Calculated properties

- a Ge dangling bond (backed by two Si and one Ge) with added F near the interface of SiO2 on relaxed Si0.25Ge0.75(001), 1.4 Å into the Si0.25Ge0.75 from interface 1: r2SCAN (remark: one site in one model; shallow levels aren't counted; a lower structure may be missing) thermodynamically stable charge state for all Fermi levels in the Si$_{0.25}$Ge$_{0.75}$ gap 0.00 e
- aqueous cleavage of the Si-C bond of Si(OH)3-C≡CH (a cluster model of a low-k film, as made or after a plasma) by acid hydrolysis with H3O⁺, 3 added explicit waters, c(etchant) = 1 mol/L, along the associative path: r2SCAN-D4/SMD//B3LYP-D4 (remark: this method missed its lab check; probably too high, as the hydronium must stay beside the bond) largest free energy barrier at 25 °C measured from the reactants or any preceding minimum 127.8 kJ/mol, lg(k/s⁻¹) per bond from Eyring theory at 25 °C and c(etchant) = 1 mol/L -9.6
- beta-Ga$_{2}$O$_{3}$, P substitutional on O, 3-coordinated O site shared by two Ga tetrahedra, net charge +1, phosphorus shifted off the lattice site, phonon–carrier scattering omitted, N$_{defect}$ = 1×10^20 cm^-3, orientation-averaged: HSE06 (partly with r2SCAN force constants) + T-matrix and Boltzmann transport (remark: the same calculation in r2SCAN missed its lab check on dopants that give free carriers; the defect's scattering is probably a little low) κ$_{L}$ (300 K, defect IFC perturbation only) 13.3 W/m-K
- reaction of Zr(OH)$_{3}$(NHZr(OH)$_{3}$) with H$_{2}$O$_{2}$ in water to yield Zr(OH)$_{3}$(OOH) and Zr(OH)$_{3}$(NH$_{2}$), purely implicit solvation in pure water, undissociated molecules at 1 M: r2SCAN-D4/SMD//B3LYP-D4 (remark: checked against only a few measurements) Gibbs free energy of reaction at 25 °C -82.7 kJ/mol